Formula  Symmetry  Case  Theory  Remark  Phonon frequency at 50% thermal conductivity accumulation [THz]  Phonon mean free path (MFP) at which cumulative κ reaches 50% of the total [nm]
zinc-blende indium(III) phosphide  F-43m  H_P, charge +2, H relaxed off the site, no free-carrier scattering, 1e20 defects/cm³, 300 K, relaxation-time approximation  r²SCAN + T-matrix and Boltzmann transport  this method missed its lab check on dopants that give free carriers; the defect's scattering is probably a little low  0.75  540
indium gallium zinc oxide  R3m  Se_O, ordered model, (1 Ga + 3 Zn)-coordinated O site, neutral, 1e20 defects/cm³, 300 K, relaxation-time approximation  r²SCAN + T-matrix and Boltzmann transport  this method missed its lab check; the real, disordered material conducts heat much less well  1.3  240
4H-SiC  P63mc  interstitial Li, 4H polytype, charge +1, no free-carrier scattering, 1e20 defects/cm³, 300 K, relaxation-time approximation  PBEsol (partly with r²SCAN force constants) + T-matrix and Boltzmann transport  the same calculation in r2SCAN missed its lab check on dopants that give free carriers; the defect's scattering is probably a little low  4.2  1100
cubic BAs  F-43m  Zr on B's site, charge +1, Zr relaxed off the site, no free-carrier scattering, 1e20 defects/cm³, 300 K, relaxation-time approximation  PBEsol (partly with r²SCAN force constants) + T-matrix and Boltzmann transport  the same calculation in r2SCAN missed its lab check on dopants that give free carriers; from a small supercell, whose images affect the defect strongly  1.6  1200
zinc-blende BP  F-43m  Sb on B's site, neutral, 1e20 defects/cm³, 300 K, relaxation-time approximation  r²SCAN + T-matrix and Boltzmann transport  this method missed its lab check; rough, as its electronic state depends on the k-points  5.7  100
zinc-blende AlP  F-43m  N on P's site, neutral, 1e20 defects/cm³, 300 K, relaxation-time approximation  HSE06 (partly with r²SCAN force constants) + T-matrix and Boltzmann transport  the same calculation in r2SCAN missed its lab check  2.4  390
α-aluminum oxide  -  Sb_Al, charge +2, no free-carrier scattering, 1e20 defects/cm³, 300 K, relaxation-time approximation  PBEsol (partly with r²SCAN force constants) + T-matrix and Boltzmann transport  the same calculation in r2SCAN missed its lab check on dopants that give free carriers; the defect's scattering is probably a little low  3.9  38
beta-gallium(III) oxide  -  H_O, threefold (two tetrahedral Ga neighbors) O site, charge +1, no free-carrier scattering, 1e20 defects/cm³, 300 K, relaxation-time approximation  HSE06 (partly with r²SCAN force constants) + T-matrix and Boltzmann transport  the same calculation in r2SCAN missed its lab check on dopants that give free carriers; the defect's scattering is probably a little low  2.1  77
zinc-blende GaP  F-43m  Sb on P's site, neutral, 1e20 defects/cm³, 300 K, relaxation-time approximation  PBEsol (partly with r²SCAN force constants) + T-matrix and Boltzmann transport  the same calculation in r2SCAN missed its lab check  1.5  390
wurtzite gallium(III) nitride  -  Si_Ga, charge +1, no free-carrier scattering, 1e20 defects/cm³, 300 K, relaxation-time approximation  HSE06 (partly with r²SCAN force constants) + T-matrix and Boltzmann transport  the same calculation in r2SCAN missed its lab check on dopants that give free carriers; the defect's scattering is probably a little low  2.4  750
rutile stannic oxide  P4_2/mnm  C_Sn, neutral, C relaxed off the site, like an interstitial beside a vacancy, 1e20 defects/cm³, 300 K, relaxation-time approximation  r²SCAN + T-matrix and Boltzmann transport  this method missed its lab check  2.1  60
bixbyite indium(III) oxide  Ia-3  Al_In, S6-symmetric In site, neutral, 1e20 defects/cm³, 300 K, relaxation-time approximation  r²SCAN + T-matrix and Boltzmann transport  this method missed its lab check  1.5  120
wurtzite aluminum nitride  -  Sb_Al, charge -2, no free-carrier scattering, 1e20 defects/cm³, 300 K, relaxation-time approximation  PBEsol (partly with r²SCAN force constants) + T-matrix and Boltzmann transport  the same calculation in r2SCAN missed its lab check on dopants that give free carriers; the defect's scattering is probably a little low; from a small supercell, whose images affect the defect strongly  6.2  33
rutile GeO2  P42/mnm  Hf on Ge's site, neutral, 1e20 defects/cm³, 300 K, relaxation-time approximation  HSE06 (partly with r²SCAN force constants) + T-matrix and Boltzmann transport  the same calculation in r2SCAN missed its lab check  4.2  46
BN  F-43m  F on N's site, charge +2, no free-carrier scattering, 1e20 defects/cm³, 300 K, relaxation-time approximation  r²SCAN + T-matrix and Boltzmann transport  this method missed its lab check on dopants that give free carriers; the defect's scattering is probably a little low  9.6  190
diamond-cubic Ge  Fd-3m  Cu on Ge's site, charge -3, no free-carrier scattering, 1e20 defects/cm³, 300 K, relaxation-time approximation  HSE06 (partly with r²SCAN force constants) + T-matrix and Boltzmann transport  the same calculation in r2SCAN missed its lab check on dopants that give free carriers; from a small supercell, whose images affect the defect strongly  1.1  610
aluminum antimonide  F-43m  Mg_Al, charge -1, no free-carrier scattering, 1e20 defects/cm³, 300 K, relaxation-time approximation  PBEsol (partly with r²SCAN force constants) + T-matrix and Boltzmann transport  the same calculation in r2SCAN missed its lab check on dopants that give free carriers; the defect's scattering is probably a little low  1.1  550
wurtzite indium(III) nitride  -  Sb_In, charge +2, no free-carrier scattering, 1e20 defects/cm³, 300 K, relaxation-time approximation  r²SCAN + T-matrix and Boltzmann transport  this method missed its lab check on dopants that give free carriers; the defect's scattering is probably a little low  1.9  290
baddeleyite (zirconium dioxide)  -  N_O, threefold O site, charge -1, no free-carrier scattering, 1e20 defects/cm³, 300 K, relaxation-time approximation  r²SCAN + T-matrix and Boltzmann transport  this method missed its lab check on dopants that give free carriers; the defect's scattering is probably a little low; the host's anharmonic force constants fit less well than usual  2.9  27
zinc-blende GeSi  F-43m  B on Ge's site, ordered model, charge -1, no free-carrier scattering, 1e20 defects/cm³, 300 K, relaxation-time approximation  r²SCAN + T-matrix and Boltzmann transport  this method missed its lab check on dopants that give free carriers; the real, disordered material conducts heat much less well  1.7  920
zinc-blende indium(III) arsenide  F-43m  Hf_In, charge +1, no free-carrier scattering, 1e20 defects/cm³, 300 K, relaxation-time approximation  PBEsol (partly with r²SCAN force constants) + T-matrix and Boltzmann transport  the same calculation in r2SCAN missed its lab check on dopants that give free carriers; the defect's scattering is probably a little low; the host's gap nearly or wholly closes in this functional  0.88  260
cubic diamond (carbon)  -  O_C, neutral, 2 unpaired electrons, 1e20 defects/cm³, 300 K, relaxation-time approximation  PBEsol (partly with r²SCAN force constants) + T-matrix and Boltzmann transport  the same calculation in r2SCAN missed its lab check; leaves out scattering by the defect's spin or reorientation; from a small supercell, whose images affect the defect strongly  6.1  1300
wurtzite zinc(II) oxide  P6_3mc  As_O, charge -1, no free-carrier scattering, 1e20 defects/cm³, 300 K, relaxation-time approximation  PBEsol (partly with r²SCAN force constants) + T-matrix and Boltzmann transport  the same calculation in r2SCAN missed its lab check on dopants that give free carriers; the defect's scattering is probably a little low  2.2  53
β-silicon nitride  P6_3/m  Er_Si, charge -1, no free-carrier scattering, 1e20 defects/cm³, 300 K, relaxation-time approximation  HSE06 (partly with r²SCAN force constants) + T-matrix and Boltzmann transport  the same calculation in r2SCAN missed its lab check on dopants that give free carriers; the defect's scattering is probably a little low; this method makes the pure crystal's conductivity far too high  5.5  34